- W2MoTe3SSe2, nanosheet: WC (remark: doubtful: it includes the strain energy of another functional's geometry) formation enthalpy -0.41 eV atom⁻¹
- rhombohedral TlBiSe2 (R-3m, No. 166), neutral Bi on the Tl site (BiTl), 28-atom cell: PBEsol average outward movement of the atoms coordinating the defect site -0.171 Å, maximum atomic displacement in the host lattice 0.182 Å
- Ta2VCN2 (Amm2), (010) surface, 4.5 Å film: LDA mean nearest-neighbour distance 1.904 Å, extent of the slab's atomic coordinates along the surface normal 3.243 Å, minimum interatomic distance 1.825 Å
- rutile-type NiF2, neutral Ni vacancy (VNi), 24-atom cell: PBEsol net magnetic moment of the simulation cell (spin only) 2.098 Bohr magnetons, highest spin moment of any atom 1.621 Bohr magnetons
- trigonal TaNb2C3 (P-3m1, No. 164): PBE (remark: doubtful: it includes the strain energy of another functional's geometry) formation enthalpy -0.65 eV atom⁻¹
- tetragonal ordered InSb0.5As0.5 (P-4m2, No. 115): PBE mean atomic volume 33.3 Å3/atom
- triclinic ZrSnSi2O8 (P1, No. 1): PBEsol theoretical bandgap energy 3.31 eV
- tetragonal LaVO4 (I41/amd), Zr substituting for V, 1 in 6: LDA (remark: doubtful) net magnetic moment of the simulation cell (spin only) 1 Bohr magnetons